[r2SCAN+SOC] Ir₅RhPt₂Al₈ (Fmmm): density of states within about 0.4 eV of the Fermi level = 0.246 states/eV per atom